Task: estimate the r2SCAN with HSE06 band edges result for a Cu vacancy in BaCu2GeS4 (P3121, trigonal) (in the growth limit that most favours this defect).
Answer: E_f(q = 0, E_F = E_VBM) 1.18 eV and E_f(q = -1, E_F = E_VBM) 1.28 eV

Task: estimate the r2SCAN+rVV10 with HSE06 band edges result for S-site Cl in TiS3 (P21/m, monoclinic) (2e (0.74, 0.25, 0.45), under optimal growth conditions for forming this defect) (remark: further charges may be stable).
Answer: E_f(q = +1, E_F = E_VBM) 0.01 eV and E_f(q = 0, E_F = E_VBM) 1.01 eV